First-principles data

r2SCAN gives YNi2Sn2 [P4/nmm] a ⟨V_Bader⟩(Y) of 16.6 Å3, a ⟨V_Bader⟩(Ni) of 16.7 Å3 and a ⟨V_Bader⟩(Sn) of 22.7 Å3.
r2SCAN gives BaCa2Mg2Sn2 [R-3m, rhombohedral] a ⟨V_Bader⟩(Ba) of 32.9 Å3, a ⟨V_Bader⟩(Ca) of 16.4 Å3, a ⟨V_Bader⟩(Mg) of 15.4 Å3 and a ⟨V_Bader⟩(Sn) of 60.8 Å3.
r2SCAN predicts that CaMgZn2O4 [I-42m, tetragonal] has a ⟨V_Bader⟩(Ca) of 12.5 Å3, a ⟨V_Bader⟩(Mg) of 5.0 Å3, a ⟨V_Bader⟩(Zn) of 11.4 Å3 and a ⟨V_Bader⟩(O) of 15.7 Å3.
r2SCAN gives WRu2 [C2/m] a ⟨V_Bader⟩(W) of 14.0 Å3 and a ⟨V_Bader⟩(Ru) of 14.5 Å3.
r2SCAN gives Rb3LiCu2F9 [P-3m1, trigonal] a ⟨V_Bader⟩(Rb) of 21.0 Å3, a ⟨V_Bader⟩(Li) of 3.4 Å3, a ⟨V_Bader⟩(Cu) of 7.9 Å3 and a ⟨V_Bader⟩(F) of 13.2 Å3.
r2SCAN predicts that Na2In2(HPO4)4·H2O [P-1, triclinic] has a ⟨V_Bader⟩(Na) of 8.9 Å3, a ⟨V_Bader⟩(In) of 11.3 Å3, a ⟨V_Bader⟩(H) of 1.8 Å3, a ⟨V_Bader⟩(P) of 2.8 Å3 and a ⟨V_Bader⟩(O) of 16.6 Å3.
r2SCAN predicts that CaScAl [P63/mmc] has a ⟨V_Bader⟩(Ca) of 15.2 Å3, a ⟨V_Bader⟩(Sc) of 16.6 Å3 and a ⟨V_Bader⟩(Al) of 43.1 Å3.
r2SCAN predicts that Yb7Co4InGe12 [P4/m, tetragonal] has a ⟨V_Bader⟩(Yb) of 15.7 Å3, a ⟨V_Bader⟩(Co) of 14.1 Å3, a ⟨V_Bader⟩(In) of 26.9 Å3 and a ⟨V_Bader⟩(Ge) of 20.8 Å3.